DFT results

CsCoO$_2$ [P2$_1$/c] by r2SCAN+U+rVV10 → magnetic moment 0.0 μB per atom
ZnAs$_2$ [P2$_1$/c] by r2SCAN meta-GGA → magnetic moment 0.0 μB per atom
MgSnN$_2$ [Pna2$_1$] by r2SCAN meta-GGA → magnetic moment 0.0 μB per atom
α-Sr$_2$V$_2$O$_7$ by HSE06 hybrid DFT → magnetic moment 0.0 μB per atom
Mg$_2$VRh$_5$B$_2$ [P4/mbm] by r2SCAN meta-GGA (remark: the magnetic order is undecided) → magnetic moment 0.0 μB per atom
HgCd$_2$ [I4/mmm] by DFT (PBEsol) → magnetic moment 0.0 μB per atom
wurtzite-derived ZnSiN$_2$ by r2SCAN+rVV10 → magnetic moment 0.0 μB per atom
Y$_4$GaTe$_3$ [P2/c] by r2SCAN+rVV10 → magnetic moment 0.0 μB per atom
LuMoO4 [P-1] by r2SCAN+rVV10 → magnetic moment 0.0 μB per atom
La$_2$Cu$_4$Zn$_5$ [Fmmm] by r2SCAN meta-GGA → magnetic moment 0.0 μB per atom
Na2WO4 [Fd-3m] by r2SCAN meta-GGA → magnetic moment 0.0 μB per atom
CaScBi [P4/nmm] by r2SCAN meta-GGA → magnetic moment 0.0 μB per atom
Gd3InN [Pm-3m] by r2SCAN meta-GGA → magnetic moment 4.4 μB per atom
MnF3 [C2/c] by r2SCAN+U → magnetic moment 1.0 μB per atom
L12-ordered Mn$_3$Ir by r2SCAN meta-GGA → magnetic moment 0.9 μB per atom
Bi16Te3 [R-3m] by r2SCAN+rVV10 → magnetic moment 0.0 μB per atom